Calculated properties

r2SCAN+rVV10 predicts that Mn(EtCp)2 adsorbed on α-cristobalite SiO2(101) with 4.9 single silanols per nm² (intact molecule, surface coverage 0.61 nm^-2) has a shortest bond from adsorbate Mn to surface O of 2.62 Å and a largest change in Mn-C bond length on adsorption of 0.116 Å.